First-principles data

Q: What does ωB97M-V//r2SCAN+rVV10 give for adsorbed TiCl4 on a bare α-MoO3 (010) surface (coverage 0.77 per nm², intact) (remark: not checked against measurements)?
A: The adsorption energy (negative if bound) is -0.40 eV.

Q: What does r2SCAN+rVV10 on rescaled rev-vdW-DF2 geometries give for Cl in place of one Si atom 5.1 Å below the Si-terminated C49-TiSi2(021) surface (axes a < c < b) (remark: the same calculation in rev-vdW-DF2 missed its lab check on pure metals; the real surface would probably be partly covered by its own adatoms)?
A: The Cl_Si defect formation energy with chemical potentials fixed by gas-phase HCl minus ½ H2 for Cl and the elemental solid for Si is 2.80 eV.

Q: What does r2SCAN ΔSCF on r2SCAN+rVV10 geometries give for a surface Si atom (bonded to Si and 2 Ge, and to O of the adsorbate; 2.6 Å below the adsorbate-free surface's top heavy atom) beside reacted MoO2Cl2 (split into Cl2HMoO (with H from the slab, on Ge) and O (on Si)) on hydrogen-passivated Si0.5Ge0.5(100)-2×1 surface (one H on each dimer atom) (coverage 0.82 per nm²) (remark: its lab check passed, but had no case like this; one random arrangement of the alloy; other products may be lower)?
A: The Si 2p3/2 core-level binding energy (CLBE, from the surface's pre-adsorption vacuum level, aligned to one measured peak) is 104.78 eV, the EB(Si 2p3/2) − EB(substrate Si 2p3/2) is 0.82 eV, the Si 2p3/2 initial-state shift vs. the substrate line is 0.52 eV and the final-state term of ΔEB(Si 2p3/2) relative to the substrate peak is 0.30 eV.

Q: What does r2SCAN+rVV10//rev-vdW-DF2 give for N(CH3)3 on AlF/Rh(111) at a precoverage of 11.9 AlF/nm² (1.01 nm² cell) (remark: the same calculation in rev-vdW-DF2 missed its lab check on clean surfaces; the search may have missed a lower arrangement of the layer; the slab's lower magnetic state isn't used; it binds differently on the clean surface)?
A: The ΔE_ads relative to the clean surface (positive = weaker adsorption) is 1.20 eV.